First-principles data

formula, symmetry, case, method, remark, result
trigonal Sn7Ge3Si2, P3m1, -1.6% axial strain in the [1-100] direction, PBE, -, energy relative to the unstrained structure 0.825 meV/atom; longitudinal stress in uniaxial tension (+) or compression (−) -0.740 GPa
SbBiN2O, Cc, +3.6% shear strain between [010] and [001], r2SCAN, -, energy relative to the unstrained structure 2.606 meV/atom; shear stress 1.369 GPa
Ti2VTa2C5, R-3m, +1.5% biaxial strain in the (0001) plane, PET-OMAD-S (machine-learned potential), -, energy relative to the unstrained structure 7.004 meV/atom; half-trace of the in-plane stress tensor (compression negative) 7.277 GPa
FePtNi, P3m1, "+2% biaxial strain in the (0001) plane, other dimensions held", PET-OMat-S (machine-learned potential), -, energy relative to the unstrained structure 14.29 meV/atom; half-trace of the in-plane stress tensor (compression negative) 8.251 GPa
alpha-quartz SiO2, P3221, -1.2% biaxial strain in the (0001) plane, non-SCC DFTB (tight binding), -, energy relative to the unstrained structure 0.847 meV/atom; half-trace of the in-plane stress tensor (compression negative) -0.952 GPa
hexagonal Co7Ge4, P-6m2, (0001)-plane biaxial strain: +0.5%, SevenNet-0 (machine-learned potential), -, energy relative to the unstrained structure 0.534 meV/atom; half-trace of the in-plane stress tensor (compression negative) 1.365 GPa
Li2TaNbO6, R3, -3% uniaxial strain along [11-20], MACE-MPA-0 (machine-learned potential), -, energy relative to the unstrained structure 5.534 meV/atom; longitudinal stress in uniaxial tension (+) or compression (−) -5.441 GPa
tetragonal strontium lanthanum gallate, I4mm, (110)-plane biaxial strain: +1%, PET-OMat-S (machine-learned potential), -, energy relative to the unstrained structure 2.149 meV/atom; half-trace of the in-plane stress tensor (compression negative) 2.454 GPa
diamond (carbon), -, -1% axial strain in the [110] direction, PBEsol, -, energy relative to the unstrained structure 2.157 meV/atom; longitudinal stress in uniaxial tension (+) or compression (−) -11.96 GPa
MgSnO3, R3c, -1% uniaxial strain along [0001], PET-OMat-S (machine-learned potential), -, energy relative to the unstrained structure 0.656 meV/atom; longitudinal stress in uniaxial tension (+) or compression (−) -1.891 GPa
orthorhombic ordered Ga0.25Al0.75As, Amm2, -1.5% axial strain in the [100] direction, GFN1-xTB (tight binding), -, energy relative to the unstrained structure 1.268 meV/atom; longitudinal stress in uniaxial tension (+) or compression (−) -1.234 GPa
hexagonal Ag9InSn2, P-6m2, "(11-20) in-plane biaxial strain of +2.4%, no out-of-plane cell relaxation", PET-OMat-S (machine-learned potential), -, energy relative to the unstrained structure 9.982 meV/atom; half-trace of the in-plane stress tensor (compression negative) 3.143 GPa
orthorhombic ordered InP0.25As0.75, Pmm2, (001)-plane biaxial strain: -1.2%, GFN1-xTB (tight binding), -, energy relative to the unstrained structure 1.284 meV/atom; half-trace of the in-plane stress tensor (compression negative) -0.628 GPa
monoclinic GeSiN2O, Cm, -3% axial strain in the [010] direction, CHGNet 0.3.0+D3(BJ) (machine-learned potential), -, energy relative to the unstrained structure 5.282 meV/atom; longitudinal stress in uniaxial tension (+) or compression (−) -4.528 GPa
SnGe3O8, Immm, -1.2% uniaxial strain along [010], PET-OMAD-S (machine-learned potential), -, energy relative to the unstrained structure 1.707 meV/atom; longitudinal stress in uniaxial tension (+) or compression (−) -4.566 GPa
rhombohedral CoPd, R-3m, "(10-10) in-plane biaxial strain of +1.5%, no out-of-plane cell relaxation", MACE-MPA-0 (machine-learned potential), -, energy relative to the unstrained structure 7.559 meV/atom; half-trace of the in-plane stress tensor (compression negative) 5.746 GPa
monoclinic CoPtNi2Si4, Pm, +1% axial strain in the [001] direction, GFN1-xTB (tight binding), doubtful: it relaxed to a cell whose proportions differ from the given one's by over 8%, energy relative to the unstrained structure 0.444 meV/atom; longitudinal stress in uniaxial tension (+) or compression (−) 0.930 GPa
Ruddlesden-Popper dibarium stannate, -, (001)-plane biaxial strain: -1.2%, vdW-DF-C09, -, energy relative to the unstrained structure 3.238 meV/atom; half-trace of the in-plane stress tensor (compression negative) -2.648 GPa
trigonal Sn5SiGe6, P31m, "[1-100], [11-20] shear strain component = +1.5%", PBE, -, energy relative to the unstrained structure 0.702 meV/atom; shear stress 0.509 GPa
vacancy-ordered double perovskite rubidium hexabromostannate(IV), Fm-3m, (110)-plane biaxial strain: +1%, PBE, -, energy relative to the unstrained structure 0.308 meV/atom; half-trace of the in-plane stress tensor (compression negative) 0.170 GPa
vacancy-ordered double perovskite dipotassium hexabromoplatinate, -, "[110], [001] shear strain component = +3.6%", PBE, -, energy relative to the unstrained structure 0.859 meV/atom; shear stress 0.233 GPa
tetragonal ordered SrHf0.5Ti0.5O3, I4/m, (110)-plane biaxial strain: +1.6%, PET-MAD-S 1.6 (machine-learned potential), -, energy relative to the unstrained structure 7.425 meV/atom; half-trace of the in-plane stress tensor (compression negative) 5.678 GPa
ideal β-cristobalite germanium(IV) oxide, -, (110)-plane biaxial strain: -1%, PET-OMat-S (machine-learned potential), -, energy relative to the unstrained structure 2.171 meV/atom; half-trace of the in-plane stress tensor (compression negative) -1.649 GPa
GeSi3, P3m1, -2.4% biaxial strain in the (0001) plane, Tersoff (force field), -, energy relative to the unstrained structure 15.95 meV/atom; half-trace of the in-plane stress tensor (compression negative) -5.293 GPa